We ran r2SCAN+rVV10 on a (0001)-oriented surface of carbon (space group R3̄m) (C-terminated, with C beneath) and found that its E_cleav is 25.4 meV/Å² and its half the trace of the surface stress tensor (tensile positive) is 0.0 N/m.